First-principles data

- Nb6ON5 in #139: rev-vdW-DF2 (remark: doubtful: it includes the strain energy of another functional's geometry) energy of mixing ΔE_mix (reference states: NbO and NbN, both in space group Pm-3m) -56.63 meV/atom
- Nb3ON2 in #123: RPA@r2SCAN (remark: doubtful: the cell and its end members may not have kept one structure) energy of mixing ΔE_mix (reference states: NbO and NbN, both in space group Pm-3m) -89.57 meV/atom